DFT results

crystal & symmetry & system & method & surface energy γ [J/m2] \\
\hline
LiLa$_{2}$Mg$_{3}$ & R-3m, rhombohedral & (01-15) facet & r2SCAN meta-GGA & 0.82 \\
Nd$_{5}$Bi$_{3}$ & P6$_{3}$/mcm, hexagonal & (11-22) facet & r²SCAN+rVV10 & 1.04 \\